Simulation summary

r2SCAN gives Hg2Zn4Se3Te3 (space group P3m1) an average volume per atom of 27.8 Å³ per atom.

HSE06 gives LiYAuGa (space group F-43m) an average volume per atom of 19.7 Å³ per atom.

optB88-vdW predicts that WNi3MgZn (space group I4/mmm) has an average volume per atom of 13.0 Å³ per atom.

vdW-DF2 gives Cd5S2Se3 (space group R3m) (+1% biaxial strain in the (0001) plane) an average volume per atom of 30.9 Å³ per atom.